compound, space group, system, theory, remark, ΔEf [eV]
CdHg₃Zn₂Te₆, "Pm, monoclinic", "neutral mercury-site vacancy (site 2 of 3), 24-atom host supercell, chemical potentials taken from the elemental phases", vdW-DF-cx, doubtful: it includes the strain energy of another functional's geometry, 1.47